{"compound": "Al2CuTi", "space_group": "No. 99", "method": "r2SCAN", "elastic Debye temperature [K]": 462.3}
{"compound": "Zn4Mn", "space_group": "No. 229", "method": "r2SCAN", "remark": "not the ground state", "net magnetic moment [μB/atom]": 0.00}
{"compound": "NiYO3", "space_group": "No. 167", "system": "in the LaNiO3 lattice", "method": "HSE06", "net magnetic moment [μB/atom]": 0.20}
{"compound": "Cs2TaOBrCl4", "space_group": "I4mm", "method": "r2SCAN+D3(BJ)-ATM", "lowest optical phonon at the zone centre (negative if imaginary) [cm⁻¹]": 14.80, "mean electronic relative permittivity": 2.836, "long-wavelength refractive index (mean over directions)": 1.684, "birefringence (extraordinary less ordinary index)": -0.038}
{"compound": "TiTaPd2Si2", "space_group": "Amm2", "method": "rVV10", "formation energy [eV/atom]": -0.28}
{"compound": "InScN2", "space_group": "No. 156", "method": "LAK", "remark": "doubtful", "hole mass (harmonic mean over directions) [m_e]": 1.313}
{"compound": "MgSiPAs", "space_group": "No. 24", "method": "PBEsol", "remark": "without LO-TO splitting", "highest zone-center phonon frequency [cm-1]": 464}
{"compound": "HgCu2Sr2O2Se2", "space_group": "No. 139", "method": "HISS", "volume [Å³/atom]": 18.8}
{"compound": "defect chalcopyrite Ga2MnS4", "system": "-1.5% isotropic strain within the (001) plane", "method": "r2SCAN", "largest spin moment on one atom [μB]": 4.334, "energy relative to the unstrained cell [meV/atom]": 1.632, "mean in-plane stress, positive in tension [GPa]": -0.815}
{"compound": "Zn4MgSe3Te2", "space_group": "No. 160", "system": "-1% isotropic strain within the (0001) plane", "method": "r2SCAN", "lowest optical phonon at the zone centre (negative if imaginary) [cm⁻¹]": 28.08}
{"compound": "Mg2HgZn2Se5", "space_group": "R3m", "method": "PBEsol", "mean electron effective mass [m_e]": 0.09}
{"compound": "MoW3C4", "space_group": "No. 38", "method": "HSE12s+SOC", "density of states within about 0.2 eV of the Fermi level [states/eV per atom]": 0.118}